With DFT-r2SCAN, we obtain for Ga2Se2S (space group Cc, No. 9) (calculated at 300 K) a phonon frequency at which cumulative κ_lat reaches 50% of the total of 41 1/cm and a phonon frequency at which cumulative κ_lat reaches 90% of the total of 77 1/cm. With DFT-r2SCAN, we obtain for SrLa3MgAlO8 (space group Amm2, No. 38) a pressure coefficient of the highest-frequency mode of 6.1 cm-1/GPa, a Grüneisen parameter γi of the highest-wavenumber mode of 1.28, a minimum mode Grüneisen parameter for frequencies at or above 50 cm-1 of 0.86 and a modulus of volume elasticity of 153 GPa. With r2SCAN+rVV10, we obtain for HgCdTe2 (space group P3m1, No. 156) an average on-site force constant of Hg of 61 N/m, an average on-site force constant of Cd of 75 N/m and an average on-site force constant of Te of 103 N/m. With DFT-r2SCAN, we obtain for nabimusaite (KCa12Si4O18(SO4)2F) (calculated at 300 K) a median free path ℓ of the phonons that carry heat of 16 nm, a median group velocity vg of the heat carriers of 3.3 km s⁻¹ and a median heat-carrier lifetime of 4.8 ps.